DFT results

compound & space group & method & result \\
\hline
monoclinic NpSc$_2$Cs$_3$S$_6$ & C2/m & r2SCAN+rVV10 & m$_e$* (DOS) 0.85 m_e; conduction band effective density of states N$_c$ at room temperature 2e+19 cm^-3; energy separation to the next conduction band of the same spin 0.04 eV; hole effective mass m$_p$* 4.6 m_e; density of states effective mass of holes 4.6 m_e; effective density of states at the valence band edge at room temperature 2.5e+20 cm^-3 \\
Ba3Sr2Ca & Cmmm & r2SCAN meta-GGA & mass per unit volume 2.97 g/cm^3 \\
monoclinic C$_{12}$H$_{12}$CoS & C2 & r2SCAN+rVV10 shifted to the HSE06 gap & long-wavelength index of refraction 1.98; high-frequency relative permittivity 3.92; real refractive index (589 nm) 2.32; birefringence Δn at long wavelengths 0.186; refractive-index anisotropy at 589 nm 0.830; direct optical absorption onset E$_{onset}$ at 1 μm⁻¹ 2.26 eV \\
monoclinic La$_6$CN$_2$ & C2/m & r2SCAN+rVV10 & EFG tensor eigenvalue V$_{zz}$ for C 0.28 ×10²¹ V/m²; EFG asymmetry parameter η at the C site 0.17; EFG tensor eigenvalue V$_{zz}$ for N -0.36 ×10²¹ V/m²; EFG asymmetry parameter η at the N site 0.16; magnitude of the N quadrupole coupling constant 0.176 MHz; highest N NQR frequency 0.139 MHz \\
tetragonal Zr$_2$ScSb$_2$ & P4/mbm & r2SCAN meta-GGA & Re ε$_r$ at 633 nm wavelength 2.7; imaginary part of the dielectric constant at a wavelength of 633 nm 20 \\
triclinic SnK$_4$As$_2$F$_{14}$ & P-1 & r2SCAN meta-GGA & EFG tensor eigenvalue V$_{zz}$ for Sn 2.02 ×10²¹ V/m²; EFG asymmetry parameter η at the Sn site 0.83; EFG tensor eigenvalue V$_{zz}$ for As -22.8 ×10²¹ V/m²; EFG asymmetry parameter η at the As site 0.33; magnitude of the As quadrupole coupling constant 171 MHz; highest As NQR frequency 87.1 MHz \\
triclinic SnBeK$_2$F$_6$ & P1 & r2SCAN shifted to the HSE06 gap & direct optical absorption onset E$_{onset}$ at 1 μm⁻¹ 5.95 eV; calculated absorption edge offset above E$_g$ 0.04 eV; direct optical absorption onset E$_{onset}$ at 10 μm⁻¹ 6.00 eV; optical absorption coefficient for vertical transitions at a wavelength of 589 nm 0.00 per μm; ideal solar conversion efficiency of a 0.5 micron thick PV cell without phonon-assisted absorption 0.0 % \\
antiperovskite SnFe$_3$N & - & r2SCAN meta-GGA & unscreened free-carrier plasma energy ħω_p 3.59 eV; first (lowest) plasmon energy 15.99 eV; absorptance averaged over the solar spectrum in the opaque limit 43 %; visible transmittance T$_{vis}$ at a film thickness of 10 nm 20 %; mean imaginary dielectric constant ε₂ due to interband transitions at wavelengths of 800 to 2500 nm 32 \\